At the DFT (r2SCAN) level, amorphous Al14.2Si13.4La9.7O62.7 (remark: a learned potential made the glass) shows a formation energy of -3.227 eV/atom.

According to r2SCAN+D3, amorphous SbTeSe (atomic ratio Sb:Te:Se = 24:19.8:56.2) (remark: a learned potential made the glass) has a formation energy of -0.0630 eV/atom.